Calculated properties

DD-PBE0 on HSE06 geometries gives Ge on Si's site next to Hf on Si's site in beta-Si3N4 (P63/m) (charge -1, spin 1/2, about C1 symmetry, nucleus: Ge with 4 N at 1.79 to 1.83 Å, part of the defect, 3.33 Å from the atom with the most spin) (remark: this charge is never the stable one; the isotropic part lacks core polarization) an isotropic hyperfine coupling A_iso of the ⁷³Ge nucleus of 0.00 MHz and an anisotropic ⁷³Ge hyperfine coupling constant b (A∥ = a + 2b) of -0.11 MHz.